First-principles data

Crystal	Space group	Method	Remark	Excess enthalpy over a mechanical mixture of Cmcm WO$_{2}$F$_{2}$ and Cmcm MoO$_{2}$F$_{2}$ [meV per atom]
Mo$_{3}$WO$_{8}$F$_{8}$	Imm2, #44	PET-OMAD-S (machine-learned potential)	doubtful: it includes the strain energy of another functional's geometry	2.965